Compound  Case  Theory  Remark  Energy of the conduction valley at 0.21 of the way from Γ to Z relative to the band edge in the undoped host [eV]  Doping-induced change in the separation from the CB minimum of the conduction valley at 0.21 along Γ→Z [eV]  ER − Ec in the undoped host [eV]  Shift on doping of the R conduction valley relative to the conduction band minimum [eV]
InAlP2 in the P-4m2 structure with 12.5% Ge occupancy of the Al sublattice (1.4×10²¹ cm⁻³)  periodically doped ordered alloy, neutral impurities, r2SCAN cell parameters from before doping, excluding SOC  LAK on r2SCAN geometries  not checked against measurements  0.137  -0.079  0.324  0.018